Formula	Symmetry	System	Theory	Volume [Å³ per atom]
AlBe	P-6m2, No. 187	under 16 GPa	SevenNet-0 (machine-learned potential)	11.4